Calculated properties

formula & space group & functional & remark & result \\
\hline
ordered AgCd0.5Zn1.5GaS4 & P1 & DFT-r2SCAN & - & lattice constant a 6.422 Å; lattice constant b 6.683 Å; lattice constant c 7.917 Å; density 4.498 g/cm³; mean distance to the nearest neighbour 2.336 Å; mean distance from Ga to its 4 nearest neighbours 2.283 Å \\
Zr2MoSi6 & C222 & DFT-PBEsol & - & elastic Debye temperature 628.8 K \\
HgZn5Se6 & C222 & PET-MAD-S 1.6 (machine-learned potential) & - & formation energy -0.8 eV per atom \\
RbLiO & P4/nmm & DFT-PBEsol & without LO-TO splitting & highest zone-center phonon frequency 567 cm⁻¹ \\